surface reaction cyclo[CH(CH₂CH₃)CH₂CH₂CH₂CH₂](ads) → cyclo[C(CH₂CH₃)CH₂CH₂CH₂CH₂](ads) + H(ads) on Rh(100)
functional: rev-vdW-DF2
C-H bond length in the transition state (breaking bond): 1.55 angstrom
modulus of the imaginary harmonic frequency of the transition structure on a rigid slab: 797 1/cm
net Bader charge of the adsorbate at the transition state: 0.02 e
ZPE correction to the forward barrier: -0.17 eV

(CH₃)₃CNH₂* dissociation to CH₃C(CH₂)(CH₃)NH₂* + H* on PF₃/Ir(111) with 2.9 PF₃ species/nm², lateral cell area: 1.03 nm²
functional: rev-vdW-DF2
C-H bond length in the transition state (breaking bond): 1.51 angstrom
modulus of the imaginary harmonic frequency of the transition structure on a rigid slab: 819 1/cm
net Bader charge of the adsorbate at the transition state: 0.28 e
ZPE correction to the forward barrier: -0.13 eV

the reaction cyclo[C(CH2CH2)CHCHCHCH]* → cyclo[C(CHCH2)CHCHCHCH]* + H* on Al/Ru-terminated RuAl(110)
functional: rev-vdW-DF2
C-H bond length in the transition state (breaking bond): 1.42 angstrom
modulus of the imaginary harmonic frequency of the transition structure on a rigid slab: 647 1/cm
net Bader charge of the adsorbate at the transition state: -1.05 e
ZPE correction to the forward barrier: -0.13 eV

the reaction Ru(acac)3* → Ru(CH3C(O)CHC(CH2)O)(acac)2* + H* on Ru(10-15) precovered with 5.9 NH per nm², 1.69 nm² cell, acac: acetylacetonate
functional: rev-vdW-DF2
remark: the layer rearranges into a higher form than its reference, and a lower one may exist; the search may have missed a lower arrangement of the layer
C-H bond length in the transition state (breaking bond): 1.44 angstrom
modulus of the imaginary harmonic frequency of the transition structure on a rigid slab: 829 1/cm
net Bader charge of the adsorbate at the transition state: -1.61 e
ZPE correction to the forward barrier: -0.16 eV

(CH₃)₃CNH₂* dissociation to CH₃C(CH₂)(CH₃)NH₂* + H* on N(CH₃)₂/Mo(110) with 3.6 N(CH₃)₂ species/nm², lateral cell area: 1.12 nm²
functional: rev-vdW-DF2
remark: the layer rearranges into a higher form than its reference, and a lower one may exist
C-H bond length in the transition state (breaking bond): 1.53 angstrom
modulus of the imaginary harmonic frequency of the transition structure on a rigid slab: 1148 1/cm
net Bader charge of the adsorbate at the transition state: -0.40 e
ZPE correction to the forward barrier: -0.17 eV

reaction Ni(tmeda)Cl2* → Ni(CH3N(CH3)CH2CHN(CH3)CH3)Cl2* + H* on Al/Ni-terminated NiAl(110) precovered with 11.0 H per nm², 1.64 nm² cell, tmeda: tetramethylethylenediamine
functional: rev-vdW-DF2
remark: the surface itself rearranges
C-H bond length in the transition state (breaking bond): 1.93 angstrom
modulus of the imaginary harmonic frequency of the transition structure on a rigid slab: 778 1/cm
net Bader charge of the adsorbate at the transition state: -0.84 e
ZPE correction to the forward barrier: -0.24 eV

reaction Cu(P(CH3)3)(Cp)* → Cu(cyclo[CCHCHCHCH])(P(CH3)3)* + H* on Al-terminated θ-CuAl2(001) precovered with 2.7 CH3CH(CH2)CH3 per nm², lateral cell area: 1.83 nm²
functional: rev-vdW-DF2
remark: the barrier may be far too high, as the path may not begin at the reactant's lowest pose; the surface itself rearranges; the search may have missed a lower arrangement of the layer
C-H bond length in the transition state (breaking bond): 1.55 angstrom
modulus of the imaginary harmonic frequency of the transition structure on a rigid slab: 1211 1/cm
net Bader charge of the adsorbate at the transition state: -1.57 e
ZPE correction to the forward barrier: -0.17 eV

the reaction ScCp2Cl* → Sc(cyclo[CCHCHCHCH])CpCl* + H* on Al/Sc-terminated Al3Sc(111) precovered with 15.3 Al per nm², 2.03 nm² cell
functional: rev-vdW-DF2
remark: the surface itself rearranges
C-H bond length in the transition state (breaking bond): 1.52 angstrom
modulus of the imaginary harmonic frequency of the transition structure on a rigid slab: 1239 1/cm
net Bader charge of the adsorbate at the transition state: -1.18 e
ZPE correction to the forward barrier: -0.21 eV

the reaction C2H2* → CHC* + H* on Ru/Si-terminated CsCl-type RuSi(110) precovered with 9.3 SiCl per nm², 0.97 nm² cell
functional: rev-vdW-DF2
remark: the layer has a lower arrangement that the search missed; the surface itself rearranges; the layer rearranges into a lower form than its reference
C-H bond length in the transition state (breaking bond): 1.44 angstrom
modulus of the imaginary harmonic frequency of the transition structure on a rigid slab: 817 1/cm
net Bader charge of the adsorbate at the transition state: -1.53 e
ZPE correction to the forward barrier: -0.16 eV

dissociation of adsorbed (CH₃)₃CNH₂ into adsorbed CH₃C(CH₂)(CH₃)NH₂ and H on Co(0001)
functional: rev-vdW-DF2
C-H bond length in the transition state (breaking bond): 1.58 angstrom
modulus of the imaginary harmonic frequency of the transition structure on a rigid slab: 931 1/cm
net Bader charge of the adsorbate at the transition state: -0.16 e
ZPE correction to the forward barrier: -0.17 eV

CH₃NC(CH₃)NCH₂* → CH₃NC(CH₂)NCH₂* + H* on Al/Cu-terminated η2-CuAl(001) (axes b < c < a)
functional: rev-vdW-DF2
C-H bond length in the transition state (breaking bond): 2.00 angstrom
modulus of the imaginary harmonic frequency of the transition structure on a rigid slab: 313 1/cm
net Bader charge of the adsorbate at the transition state: -2.11 e
ZPE correction to the forward barrier: -0.20 eV

reaction iPr-amd* → CH3CH(CH3)NC(CH3)NC(CH3)CH3* + H* on Al-terminated Ni2Al3(10-11), iPr-amd: N,N'-diisopropylacetamidinate
functional: rev-vdW-DF2
C-H bond length in the transition state (breaking bond): 1.65 angstrom
modulus of the imaginary harmonic frequency of the transition structure on a rigid slab: 568 1/cm
net Bader charge of the adsorbate at the transition state: -2.50 e
ZPE correction to the forward barrier: -0.23 eV

dissociation of adsorbed CH₃NHC into adsorbed CH₂NHC and H on the Co/Si-terminated CoSi₂(110) surface
functional: rev-vdW-DF2
C-H bond length in the transition state (breaking bond): 1.87 angstrom
modulus of the imaginary harmonic frequency of the transition structure on a rigid slab: 511 1/cm
net Bader charge of the adsorbate at the transition state: -1.43 e
ZPE correction to the forward barrier: -0.18 eV

dissociation of adsorbed CHCHCHCHCH into adsorbed CHCHCHCHC and H on Pt(111)
functional: rev-vdW-DF2
C-H bond length in the transition state (breaking bond): 1.50 angstrom
modulus of the imaginary harmonic frequency of the transition structure on a rigid slab: 779 1/cm
net Bader charge of the adsorbate at the transition state: -0.12 e
ZPE correction to the forward barrier: -0.13 eV

reaction C6H6* → cyclo[CCHCHCHCHCH]* + H* on Mo/Si-terminated tetragonal MoSi2(110)
functional: rev-vdW-DF2
C-H bond length in the transition state (breaking bond): 1.78 angstrom
modulus of the imaginary harmonic frequency of the transition structure on a rigid slab: 761 1/cm
net Bader charge of the adsorbate at the transition state: -1.66 e
ZPE correction to the forward barrier: -0.23 eV

the reaction N(CH3)2* → CH3NCH2* + H* on Si-terminated NbSi2(10-12) precovered with 5.9 C per nm², 1.53 nm² cell
functional: rev-vdW-DF2
remark: the layer has a lower arrangement that the search missed; the surface itself rearranges; counts from the reactant's rearranged layer; the top may be too high, as its layer is in a higher form than the reactant's; the search may have missed a lower arrangement of the layer; the layer is metastable; a lower path, on which other bonds change too, may exist; the barrier may be too low, as DFT didn't follow the whole path
C-H bond length in the transition state (breaking bond): 1.95 angstrom
modulus of the imaginary harmonic frequency of the transition structure on a rigid slab: 50 1/cm
net Bader charge of the adsorbate at the transition state: -0.75 e
ZPE correction to the forward barrier: -0.13 eV